DFT results

B2H6 on aminated monoclinic HfO2(001) bearing 3.8 nm⁻² bridging NH2 and 3.8 nm⁻² bridging OH, molecular adsorbate, areal density 0.95 nm⁻² by r2SCAN+rVV10 (remark: the surface is metastable, as it has a lower form) → slab deformation energy 0.02 eV, adsorbate strain energy (distortion/interaction analysis) 0.01 eV, interaction energy (E_int) of the distorted fragments, adsorbate and surface -0.44 eV, adsorption energy contribution from nonlocal vdW correlation -0.22 eV
tantalum(III) nitride (TaN) (space group Fm-3m), freestanding (100) thin film (t = 1.32 nm), 6-layer slab at 300 K, current in the [011] direction by RPBE on rescaled r2SCAN geometries (remark: not checked against measurements) → ballistic-limit G/W (chemical potential shift Δμ = -0.2 eV) 21.5 G₀/nm, ballistic-limit G/W (chemical potential shift Δμ = -0.1 eV) 21.3 G₀/nm, ballistic-limit G/W (chemical potential shift Δμ = +0.1 eV) 20.4 G₀/nm, ballistic-limit G/W (chemical potential shift Δμ = +0.2 eV) 20.2 G₀/nm
the reaction Mo(Cp)* + H* → Mo* + CpH* on Mo/N-terminated β-Mo2N(001) by r2SCAN+rVV10//rev-vdW-DF2 (remark: this method puts whole depositions too far uphill) → energy of reaction with all species adsorbed separately 0.87 eV
SiO2 on 4H-SiC(1-100), O atom (bonded to 1 C at 1.26 Å and 1 Si at 1.74 Å with an angle of 134°; bonded to the added C; 1.2 Å into the amorphous SiO2 from the interface) at interstitial C (charge 0; 1.1 Å into the amorphous SiO2 from the interface) in a stack by PBEsol ΔSCF on HSE06 geometries (remark: atoms' shifts narrowly missed their lab check; one small model of the interface) → change in the same atom's O 1s binding energy on introducing the defect 1.48 eV, initial-state component of the O 1s CLS vs. the same atom in the defect-free cell 1.34 eV, final-state (screening) contribution to the O 1s binding energy shift relative to the same atom in the defect-free structure 0.14 eV
O diffusion along the coincidence interface of Cu(111) with Ta-terminated trigonal Ta2N(0001), matched at 13:9 surface cells, rotated by 13.9°, Ta2N strained by -1.2% and -1.2% by PBEsol (remark: the same calculation in r2SCAN missed its lab check; an idealized interface) → energy of O in the substitutional position above its ground-state configuration there 0.12 eV, energy of the O interstitial relative to the lowest-energy O configuration there 0.00 eV
amorphous SiO2 with a surface OH density of 4.1 nm⁻², etch step (*O)3SiF + Cl2(g) → (*O)2SiClF + *OCl (Cl2 breaking the Si-O back bond), attack on the 1.63 Å bond of the Si with pre-reaction bonds to F (1.59 Å) and O (1.60, 1.63, 1.63 Å), in a cell of 1.45 nm² by r2SCAN+rVV10 (remark: its electronic state is in doubt; one patch of a glass that a learned potential made; one site of one small amorphous model; the reference surface relaxed to a lower form; the surface is metastable, as it has a lower form; charges from the smooth valence density) → atoms-in-molecules charge on the reacting silicon atom in the transition structure 3.17 e, atoms-in-molecules charge on the reacting oxygen atom in the transition structure -1.14 e
Rh(PF3)2* → Rh(PF3)* + PF3* reaction on Si-precovered (12.6 Si/nm²), Si-terminated RhSi(011) of MnP type with axes b < a < c, cell cross-section 1.58 nm^2 by r2SCAN+rVV10//rev-vdW-DF2 (remark: this method puts whole depositions too far uphill; the search may have missed a lower arrangement of the layer) → energy of reaction with all species adsorbed separately -0.14 eV
a bilayer of GaSe-type Ga2SSe (S-Ga-Ga-Se from the bottom) sliding from AbbA BccB to AbbA CaaC stacking, sites lettered from the bottom, anions in capitals by HSE06-D3(BJ) on r2SCAN+rVV10 geometries (remark: not checked against measurements) → Δ(V_vac,top − V_vac,bottom) 17.7 mV, switchable P_2D (half the absolute change in vertical dipole per area) 0.078 pC/m
amorphous gallium-zinc oxide (1:1 Ga:Zn), Ga atom (bonded to 4 O; 3.77 Å from the defect) at an O vacancy holding one H (charge -1; as H on metal; the missing O was bonded to 2 Ga and 1 Zn; nearest metals Ga at 1.2 Å, Ga at 1.7 Å, Zn at 2.7 Å, Ga at 3.5 Å and Zn at 3.6 Å) by r2SCAN (remark: such values missed their lab check; a learned potential made the glass; metals trap two of the electrons) → C_Q(⁷¹Ga) 12.3 MHz, asymmetry parameter η of the electric field gradient tensor 0.40
amorphous In-Ga-Zn-O (In:Ga:Zn = 2:1:2), O atom (bonded to 1 In, 1 Ga and 1 Zn; 3.33 Å from the defect) at interstitial H (charge -1; as H on metal; nearest metals Zn at 1.6 Å, Ga at 1.8 Å, In at 2.8 Å, In at 3.1 Å and In at 3.3 Å) by HSE06 on r2SCAN geometries (remark: such values missed their lab check; a learned potential made the glass; usually not the lowest form at this charge) → NQCC C_Q for ¹⁷O 5.75 MHz
amorphous In-Ga-Zn-O (In:Ga:Zn = 3:2:1), O atom (bonded to 4 In; 2.88 Å from the defect) at an O vacancy holding one H (charge -1; as H on metal; the missing O was bonded to 3 In; nearest metals In at 1.9 Å, In at 2.0 Å, In at 2.4 Å, In at 3.0 Å and Ga at 3.5 Å) by HSE06 on r2SCAN geometries (remark: such values missed their lab check; a learned potential made the glass; metals trap two of the electrons, and in HSE06 such forms are almost never as stable as charge +1) → NQCC C_Q for ¹⁷O -3.14 MHz
H3O⁺-mediated hydrolytic cleavage of the Si–Si bond in the silicon model cluster SiH(SiH3)F-SiH3 in aqueous acid, 3 additional explicit water molecules, 1 M etchant, associative mechanism by PBE0-D3(BJ)/SMD//B3LYP-D4 (remark: this method missed its lab check; the change with temperature is unreliable; probably too high, as the hydronium must stay beside the bond) → base-10 logarithm of the per-bond Eyring rate in s⁻¹ at 80 °C and an etchant concentration of 1 mol L⁻¹ -11.6, base-10 logarithm of the per-bond Eyring rate in s⁻¹ at 160 °C and an etchant concentration of 1 mol L⁻¹ -9.1
α-AlF3(01-12) at its sixfold site, ligand transfer F* + Ga(NMe2)3 → NMe2* + GaF(NMe2)2, which hands NMe2 to a top Al atom (originally bonded to 6 F), 1.92 nm² cell by ωB97M-V//r2SCAN+rVV10 (remark: r2SCAN+rVV10 missed its lab check on barriers; the saddle may be that of another motion) → intrinsic barrier from the adsorbed state 1.94 eV, relative energy of the transition state, with the separated reactants as zero -1.51 eV, reverse activation barrier relative to the adsorbed products 0.85 eV, highest overall barrier between any state and a later state, with the desorption step counted 3.95 eV
the reaction Ru(Me-amd)2(CO)2* → Ru(Me-amd)(CO)2* + Me-amd* on Ru(10-15) precovered with 17.7 Si per nm², 1.69 nm² cell, Me-amd: N,N'-dimethylacetamidinate by harmonic transition-state theory on rev-vdW-DF2 (remark: this method missed its lab check on clean surfaces' barriers; the surface itself rearranges; the layer is metastable; DFT didn't follow the whole path) → log10 k_fwd (s⁻¹) at 200 °C 8.7, log10 k_fwd (s⁻¹) at 300 °C 9.2, log10 k_fwd (s⁻¹) at 400 °C 9.6, common logarithm of the reaction probability per molecule striking the surface from the gas at 300 °C 0.0
initially bare diamond(100), with symmetric dimers (2×1), after adsorbing 4.0 HCl per nm², 1.01 nm^2 surface supercell by HSE06//r2SCAN+rVV10 (remark: r2SCAN+rVV10 missed its lab check on level shifts; r2SCAN+rVV10's magnetism here may be an artefact) → shift of the vacuum level from the unmodified surface, relative to the potential deep in the slab -0.31 eV
hydrolysis of the Mo–O bond in the MoO3 cluster model MoO2(OH)-OMoO2OH by H2O in aqueous solution, microsolvated by 2 additional waters, hydrolysis in pure water by ωB97M-V/C-PCM//B3LYP-D4 (remark: this method missed its lab check; includes the metal's uptake of water; the metal may hold too few waters; forms with a further bridge, which can be much lower, were left out) → relative Gibbs energy of the pre-reactive complex (25 °C, separated reactants as zero) -27.4 kJ/mol, relative Gibbs free energy of the Mo–O cleavage TS at 25 °C (separated reactants = 0) 9.0 kJ/mol, G(product complex) − G(separated reactants) at 25 °C 12.1 kJ/mol
Ba4Zr3O10 in the Ruddlesden-Popper structure, (001) orientation, film under 0% biaxial strain, in Cmca (now Cmce) by LDA (remark: not checked against measurements; its symmetry isn't settled) → strain energy with respect to the stress-free structure 0.6 meV per formula unit, average in-plane normal stress (positive in tension) 0.0 GPa
single H adatom on bare CoSi2(111), ending in a Si-Co-Si trilayer by RPBE (remark: the same calculation in r2SCAN+rVV10 missed its lab check on barriers) → hopping barrier along the easiest diffusion direction 0.531 eV
w-aluminium nitride, Sc–vacancy complex (Sc(Al)–V(Al)), charge 0, spin 3/2, about Cs symmetry, nucleus: N with 3 Al at 1.88 to 1.91 Å, 3.5 Å from the atom with the most spin by HSE06 → ¹⁴N principal hyperfine coupling constant (smallest in magnitude) -0.84 MHz, principal component of A(¹⁴N) with the second-largest magnitude -0.92 MHz, principal ¹⁴N hyperfine coupling constant of largest magnitude 32.2 MHz, core-polarization correction to the ¹⁴N Fermi-contact hyperfine coupling -11.1 MHz
3C-SiC (space group F-43m), In on C's site, charge +1, 2 unpaired electrons, no free-carrier scattering, 1e20 defects/cm³ by PBEsol (partly with r2SCAN force constants) + T-matrix and Boltzmann transport (remark: the same calculation in r2SCAN missed its lab check on dopants that give free carriers; leaves out scattering by the defect's spin or reorientation; may not be converged in the phonon mesh; rough, as its electronic state depends on the k-points) → LTC at room temperature with the defect modelled solely by its mass difference ΔM 182 W/mK
amorphous indium-zinc oxide (1:3 In:Zn), H atom (neighbours Zn at 1.61 Å (which has 3 O), Zn at 2.04 Å (4 O), In at 2.31 Å (5 O); nearest O at 2.66 and 2.80 Å) at an O vacancy holding one H (charge +1; as H on metal; the missing O was bonded to 1 In and 3 Zn; nearest metals Zn at 1.7 Å, Zn at 2.2 Å, In at 2.2 Å, Zn at 2.5 Å and Zn at 3.2 Å) by r2SCAN (remark: such values missed their lab check, which had only other elements; a learned potential made the glass) → ²H C_Q 0.059 MHz, asymmetry parameter η of the electric field gradient tensor 0.25
insertion SiCl(CH3)3(g) + GeH2(g) → CH3Si(CH3)2GeH2Cl(g) by ωB97X-D3(BJ) → molar reaction entropy ΔrS at T = 298 K and p = 1 bar -146.3 J/(mol K), zero-point energy difference (products minus reactants) 13.8 kJ/mol
initially clean Cu(110) with 11.2 Br atoms added per nm², recoil ejection of Br from the surface, primary knock-on atom Br in the topmost position, 2 Br–Cu bonds to the slab, directed along the normal toward vacuum, 0.72 nm² cell, 0 K by r2SCAN molecular dynamics (remark: this method missed its lab check on differences between elements' cohesive energies) → energy threshold for recoil-induced ejection (E_thr) 4.36 eV, ratio of threshold recoil energy to frozen-atom removal energy 1.18
bare rutile SnO2(110), ordered monolayer of the phosphonic acid C8H19O3P (R-PO(OH)2 → RPO3H* + H*, R = octyl, H* on a surface anion), 3.11 molecules per nm², 2 per cell by optB88-vdW on rev-vdW-DF2 geometries (remark: this kind of calculation missed its lab check; sensitive to the slab's thickness; such changes were mostly too negative; a proton has passed between the heads, so the equation gives their average form) → coating-induced work function change Δφ from the vacuum level shift under flat-band conditions -1.38 eV